1. CuAu-type NaBi: LDA+SOC (remark: doubtful: it includes the strain energy of another functional's geometry) enthalpy of formation -0.32 eV/atom; vs lab value: formation enthalpy -15.6 kcal/mol (298 K)
2. Cd2P3Cl (C2/c, No. 15): r2SCAN+rVV10 (remark: doubtful: it includes the strain energy of another functional's geometry) enthalpy of formation -0.48 eV/atom
3. BaSrH3NO6 (P-6, No. 174): r2SCAN enthalpy of formation -1.69 eV/atom
4. AgCuAl (I4mm, No. 107): r2SCAN enthalpy of formation -0.09 eV/atom
5. Cu3TaSe3S (R3m, No. 160): PBE enthalpy of formation -0.55 eV/atom
6. Cs3KBr4 (Im-3m, No. 229): PBE enthalpy of formation -1.80 eV/atom
7. Ti3Cr2N5 (C2/m): optB86b-vdW (remark: doubtful: it includes the strain energy of another functional's geometry) enthalpy of formation -1.43 eV/atom
8. LaBi3Al4O12 (Im-3m, No. 229): MACE-MPA-0 (machine-learned potential) enthalpy of formation -2.48 eV/atom
9. AgCoNiAl3 (P3m1): PET-OMat-S (machine-learned potential) enthalpy of formation -0.35 eV/atom
10. NaO3Br (P213): PBE (remark: doubtful: it includes the strain energy of another functional's geometry) enthalpy of formation -0.53 eV/atom; vs lab value: formation enthalpy -342.7 kJ/mol, or -0.7104 eV/atom (single crystal)
11. ZnAl2P2I2 (Fmm2): PBE+D3(BJ) enthalpy of formation -0.40 eV/atom
12. HfTiTa2Si8 (Cm, No. 8): PBEsol enthalpy of formation -0.50 eV/atom
13. MnFeNi2 (P4/mmm, No. 123): SevenNet-0 (machine-learned potential) enthalpy of formation 0.05 eV/atom
14. hexagonal Pd2Si: SevenNet-0 (machine-learned potential) (remark: doubtful: it relaxed to a cell whose proportions differ from the given one's by over 8%) enthalpy of formation -0.68 eV/atom; vs lab value: formation enthalpy -240 kJ/mol (298 K)
15. BaSrBi5Sb (P4/mmm, No. 123): MACE-MPA-0 (machine-learned potential) enthalpy of formation -0.47 eV/atom
16. TaVN2 (P-6, No. 174): SevenNet-l3i5 (machine-learned potential) enthalpy of formation -1.06 eV/atom
17. Li2TeO4 (Cmcm, No. 63): SevenNet-0 (machine-learned potential) enthalpy of formation -1.46 eV/atom
18. δ-AuSn: PBE enthalpy of formation -0.10 eV/atom; vs lab value: formation enthalpy -31 kJ/mol (nickel arsenide structure)
19. Sb2SSeTe (R3m): PET-MAD-S 1.6+D3(BJ) (machine-learned potential) enthalpy of formation -0.20 eV/atom
20. PbZrBr6 (P312), sheet, 1 layer: SevenNet-0+D3(BJ) (machine-learned potential) enthalpy of formation -1.40 eV/atom
21. PdNiGeSi (Pmc2_1, No. 26): SevenNet-0 (machine-learned potential) enthalpy of formation -0.46 eV/atom
22. K3NbSe4 (R3c, No. 161): PBEsol enthalpy of formation -1.06 eV/atom
23. Hg2OI (C2/c), sheet, 1 layer: MACE-MPA-0 (machine-learned potential) (remark: doubtful: it includes the strain energy of another functional's geometry) enthalpy of formation -0.33 eV/atom
24. alpha-Si3N4 (P31c): SevenNet-0+D3(BJ) (machine-learned potential) enthalpy of formation -1.26 eV/atom; vs lab value: formation enthalpy -828.9 kJ/mol (α)